[r2SCAN+rVV10] adsorbate-free Ir (111) facet, surface Ir atom (bonded to 9 Ir, and to Cl and Nb of the adsorbate; 0.1 Å above the adsorbate-free surface's top heavy atom; one of 2 alike) beside intact adsorbed NbCl5, θ = 0.98 nm⁻²: min. Ir-Ir bond distance = 2.69 angstrom, maximum Ir–Ir bond length = 2.81 angstrom, bond length between surface Ir and adsorbate Cl = 2.42 angstrom, bond length between surface Ir and adsorbate Nb = 2.93 angstrom